First-principles data

Nb4Ni (space group C2/m, monoclinic) / HSE06 / E_f 0.1 eV per atom
KBaV2O6 (space group Fm-3m) / HSE06 / E_f -2.4 eV per atom
In5Ga3Sb8 (space group I-4m2) / HSE06 / E_f -0.2 eV per atom
PbHg3Te4 (space group P-43m, cubic) / PET-MAD-S 1.6+D3(BJ) (machine-learned potential) / E_f -0.2 eV per atom
La4Ir4NiPd (space group C2/m, monoclinic) / HSE06 / E_f -0.7 eV per atom
PtAlSn (space group F-43m, cubic) / OFR2 / E_f -0.7 eV per atom
Mg4STe2Se (space group Pm, monoclinic) / PBEsol / E_f -1.0 eV per atom
KZnSH (space group R-3m, rhombohedral) / optB88-vdW / E_f -0.8 eV per atom
KAlSe2 (space group I4/mcm) / LDA / E_f -1.1 eV per atom
Cs3KH4 (space group Cmmm) / PET-OMat-S (machine-learned potential) / E_f -0.2 eV per atom
BaSrSbF (space group P4/nmm, tetragonal) / PET-MAD-S 1.6 (machine-learned potential) / E_f -2.3 eV per atom
Ba2InAl3 (space group Cm, monoclinic) / PET-OMat-S (machine-learned potential) / E_f -0.3 eV per atom
BaAgBiSe3 (space group P21/m, monoclinic) / PBEsol / E_f -0.9 eV per atom
Ti4CN3 (space group I4/mmm, tetragonal) / PBEsol (remark: doubtful: two programs disagree under PBEsol) / E_f -1.7 eV per atom
Mg3O2Se (space group Immm, orthorhombic) / r2SCAN+D3(BJ) / E_f -2.2 eV per atom
Zr2SSe2Te (space group Pm, monoclinic) / r2SCAN+D3(BJ) / E_f -1.5 eV per atom